Computed values

According to r²SCAN+rVV10, Zn(N3)2 (P21/c) has a D$_{calc}$ of 2.66 g cm⁻³, a decomposition energy (negative if stable) of 405 meV per atom and a cohesive energy per atom of 4.00 eV atom⁻¹. According to a photodiode's simulation (drift-diffusion, with HSE06's gap and AMSET on r²SCAN's bands), Na4ZnTeO6 (C2) has a photodiode 3 dB bandwidth of 2.43 GHz, a bandwidth-efficiency product (BEP) of 2.43 GHz, a saturation current density J$_{sat}$ of 124.5 A/cm² and a QE at 248 nm of 100 %. At the strained cells' stresses (r²SCAN) level, chalcopyrite CuAlS2 (I-42d) shows a longitudinal elastic modulus (AMSET input) of 140 GPa. At the r2SCAN meta-GGA level, hexagonal La$_{2}$Co$_{2}$Br (lanthanum cobalt bromide) (P$\bar{6}$m2) shows an intermediate-to-maximum principal plasma frequency ratio of 1, a solar absorption efficiency of a flat surface of 54 %, a luminous transmittance in daylight (200 nm film) of 0.00 %, a −ε′/ε″ (555 nm) of 0.00, a reflectance R at λ = 555 nm of 48 % and a polarised reflectance contrast ΔR at 555 nm of 21 points.